Simulation summary

Within HSE06, an O self-interstitial (O_i) in alpha-quartz SiO2 (space group P3221) (charge +1, spin 1/2, about C1 symmetry, nucleus: O with 1 O at 1.31 Å and 1 Si at 1.78 Å, with the most spin) is found to have a ¹⁷O A_iso of -41.3 MHz, an anisotropic ¹⁷O hyperfine coupling constant b (A∥ = a + 2b) of -85.8 MHz, a nuclear quadrupole coupling constant of ¹⁷O of -13.6 MHz, a quadrupolar asymmetry parameter ηQ of 0.74, an integrated spin magnetization in the atom's Voronoi volume of 0.475 electrons and a l = 0 projected spin population in the atom's PAW sphere of 0.008 electrons.
An oxygen divacancy (Vac_O–Vac_O) in ferroelectric orthorhombic HfO2 (charge +1, spin 1/2, on the O site with 3 Hf at a mean 2.10 Å and the O site with 4 Hf at a mean 2.18 Å, about C1 symmetry, nucleus: O with 3 Hf at 2.05 to 2.16 Å, 2.11 Å from the atom with the most spin) was studied in DD-PBE0 on HSE06 geometries (remark: the electron may be partly the host's own), where its ¹⁷O A_iso equals -10.7 MHz, its anisotropic ¹⁷O hyperfine coupling constant b (A∥ = a + 2b) equals -3.03 MHz, its nuclear quadrupole coupling constant of ¹⁷O equals 0.93 MHz and its integrated spin magnetization in the atom's Voronoi volume equals 0.042 electrons.
Within PBEsol on HSE06 geometries, C on Al's site in α-Al2O3 (space group R-3c) (charge 0, spin 1/2, about C3 symmetry, nucleus: O with 3 Al at 1.76 to 1.86 Å, 2.63 Å from the atom with the most spin, mean of 3 alike) is found to have a ¹⁷O A_iso of -4.60 MHz, an anisotropic ¹⁷O hyperfine coupling constant b (A∥ = a + 2b) of -2.47 MHz, a nuclear quadrupole coupling constant of ¹⁷O of 3.13 MHz and an integrated spin magnetization in the atom's Voronoi volume of 0.017 electrons.